DFT results

compound & symmetry & functional & energy of formation [eV per atom] \\
\hline
CuP$_4$I & No. 4 & r²SCAN & -0.1 \\
InTa$_2$S$_4$ & No. 44 & r²SCAN & -1.1 \\
Ti5Pt6Al & Cmmm & r²SCAN & -1.0 \\
Rb$_3$NpO$_4$(OH)$_2$·H$_2$O & No. 14 & r²SCAN & -1.9 \\
aluminum antimonate (AlSbO$_4$) & No. 65 & r²SCAN & -2.3 \\
La$_4$RhIr$_2$ & No. 12 & r²SCAN & -0.8 \\
KCuPd$_2$F$_8$ & No. 2 & r²SCAN & -1.8 \\
LuCs$_3$As$_2$S$_8$ & P$\bar{1}$ & r2SCAN+rVV10 & -1.1 \\